Simulation summary

Crystal  Space group  Case  measured  Theory  net magnetization [Bohr magnetons per atom]
Fe3Si  Fm-3m  (110) surface, 4.0 Å film  -  GGA-PBE  1.73
Co5Ru  #12  (1 0 0) face, 18.3 Å film  -  GGA-PBEsol  1.32
B2 FeCo  -  -  saturation moment per atom = 2.42 μB (ordered alloy)  PW91  2.24
RuCo  P-3m1  (10-10) surface, 9.2 Å film  -  GGA-PBEsol  0.81
fcc cobalt metal  -  (1 1 0) face, 12.4 Å film  -  GGA-PBE  1.69
Ba2ZrRuO6  P4/mmm  -  -  DFT-LDA  0.05
Al2Cu3Co3  #166  -  -  GGA-PBEsol  0.38
RuCoNi  P21/m  (001) surface, 12.3 Å film  -  GGA-PBEsol  0.59